First-principles data

acac loss from adsorbed Zn(C2H5)(acac), giving Zn(C2H5)* + acac*, on Pt(111), acac: acetylacetonate by optB88-vdW//rev-vdW-DF2 (remark: the same calculation in rev-vdW-DF2 missed its lab check) -> apparent activation barrier, referenced to the gas-phase reactant -1.92 eV
silicon on the hafnium site near the interface of a-HfO2 on a-SiO2, 0.3 Å from interface 2 in a-HfO2, coordinated by 7 O by HISS (remark: one site in one model; not converged with the cell's size; the same calculation in HSE06 missed its lab check) -> effective correlation energy U for defect charge q = 0 5.14 eV, effective correlation energy U for defect charge q = -1 -0.75 eV
Rh(111) precovered with 7.6 O/nm² and bearing adsorbed Rh(C2H4)2(acac), 1.57 nm² cell, acac: acetylacetonate by RPBE//rev-vdW-DF2 (remark: the same calculation in rev-vdW-DF2 missed its lab check on clean surfaces; the layer has a lower arrangement that the search missed) -> energy of adsorption (negative = exothermic) 0.47 eV
amorphous In-Ga oxide (In:Ga = 1:1), Ga atom (bonded to 5 O and 1 H; to 4 O without the defect; 1.97 Å from the defect) at an O vacancy with one H 2.1 Å away (charge -1; as H on metal; the missing O was bonded to 3 Ga; the metals nearest to the vacant site are Ga at 1.7 Å, In at 1.7 Å, Ga at 2.7 Å, Ga at 3.3 Å and Ga at 3.4 Å) by r2SCAN (remark: such values missed their lab check; a learned potential made the glass; metals trap two of the electrons, and in HSE06 such forms are almost never as stable as charge +1; includes a lasting rearrangement of the glass) -> ⁷¹Ga quadrupole coupling C_Q (eQV_zz/h) 7.3 MHz, quadrupolar asymmetry 0.82
c-boron nitride, C_{B}-O_{N} pair, charge -1, Cs symmetry, atom: the defect's C, with 2 N and 1 B as neighbours by HSE06 at r2SCAN's lattice -> largest wavenumber from the one-atom partial Hessian (rest of the lattice frozen) 1071 1/cm
the gas-phase oxidative addition Ru(PhEt) + SiHCl3 → RuH(SiCl3)(PhEt), PhEt: ethylbenzene by ωB97M-V//ωB97X-D3(BJ) (ωB97X-V for some structures) (remark: this method missed its lab check on transition metals' reaction enthalpies; an atom bridges the metal and another atom in the product) -> ΔH_rxn at 298 K -253.5 kJ mol⁻¹, ΔG of reaction at 100 °C and 1 bar -181.3 kJ mol⁻¹, ΔG of reaction at 200 °C and 1 bar -161.1 kJ mol⁻¹, ΔG of reaction at 300 °C and 1 bar -141.0 kJ mol⁻¹, ΔG of reaction at 400 °C and 1 bar -120.9 kJ mol⁻¹
(0001)-oriented β-Si3N4 with surface concentrations of 6.0 × 10¹⁴ OH/cm² and 6.0 × 10¹⁴ NH/cm², Cl atom (bonded to Al; accepting an H bond from N, accepting 2 H bonds from O) of intact adsorbed AlMe2Cl, surface concentration Γ = 0.67 nm⁻² by PBEsol ΔSCF on r2SCAN+rVV10 geometries (remark: not checked against measurements; the surface is metastable, as it has a lower form; a bond of the surface opens) -> gas-phase-referenced Cl 2p3/2 CLS (Me2AlCl, Cl bonded to Al) -1.50 eV
ZB indium(III) phosphide, N_{P}-H_{i} pair, charge 0, spin 1/2, about C3v symmetry, nucleus: P with 4 In at 2.56 to 2.57 Å, 8.77 Å from the atom with the most spin, mean of 6 alike by DD-PBE0 on HSE06 geometries -> spin-up minus spin-down electron count in the atom's Voronoi cell 0.002 electrons